DFT results

1. gaseous SrF⁻, singlet, anion of: strontium monofluoride: ωB97X-D3(BJ) distance between Sr and F 2.171 Å